Simulation summary

Crystal	Symmetry	Case	Method	Result
alpha-Al2O3	-	fluorine substitutional on oxygen complexed with a zirconium substitutional on aluminum (F(O)–Zr(Al)), charge +1, spin 1/2, about C1 symmetry	PBEsol on HSE06 geometries	net spin magnetization summed over all Al sites 0.07 electrons; net spin magnetization summed over all F sites 0.08 electrons; net spin magnetization summed over all O sites 0.21 electrons; net spin magnetization summed over all Zr sites 0.63 electrons
wurtzite AlN	P63mc	Be on Al's site next to S on N's site, charge +1, spin 1/2, about Cs symmetry	DD-PBE0 on HSE06 geometries	net spin magnetization summed over all Al sites 0.01 electrons; net spin magnetization summed over all Be sites 0.01 electrons; net spin magnetization summed over all N sites 0.94 electrons; net spin magnetization summed over all S sites 0.04 electrons